formula; case; theory; remark; result
H_i defect in amorphous In-Ga-Mg oxide, cation ratio In:Ga:Mg = 1:1:1; model 2 (154 atoms/cell); HISS + transition-state theory with r2SCAN prefactors; "a learned potential made the glass; the activation energy is too high, to judge by measurements on In-Ga-Zn oxides"; "log10 D (cm²/s) at 100 °C, E_F at the CBM, with trapping in charge state -1 -18.3; log10 D (cm²/s) at 200 °C, E_F at the CBM, with trapping in charge state -1 -14.7; log10 D (cm²/s) at 300 °C, E_F at the CBM, with trapping in charge state -1 -12.4; log10 D (cm²/s) at 400 °C, E_F at the CBM, with trapping in charge state -1 -10.8"
wet chemical oxidation of the Si-Ge bond in SiGe (cluster model SiH(OH)₂-GeH₃) by aqueous H₂SO₅; 3 extra explicit H2O, preassociated etchant at 1 mol/L, multistep oxidation; ωB97M-V/SMD//B3LYP-D4; this method missed its lab check; ΔE_el(separated reactants → product complex) -534.8 kJ mol⁻¹
AlN(10-10) passivated with one NH₂ group on every outermost Al and one H atom on every outermost N; band of the Al-N stretch of NH2 bonded to Al (one mode per cell) at the reacting site after the step N-H* + Hf(NEtMe)4 → N-Hf(NEtMe)3* + HNEtMe, computational cell 0.9 nm² in area; DFT (PBEsol); the product may have lower forms; avg. bond length (stretching bonds) 1.840 Å
baddeleyite (ZrO₂); carbon at an interstitial site (Cᵢ), total magnetization (μB): 1 for q = -3, 0 for q = -4, metastable minimum for q = -3; DD-r2SCAN; "one charge is never the lowest (negative U); the same atoms are lower as another defect; such values missed their lab check"; "E_em^vert (e⁻ capture, initial q = -3) 0.74 eV; vertical absorption energy for exciting an electron from the defect at charge -4 to the conduction band 3.41 eV"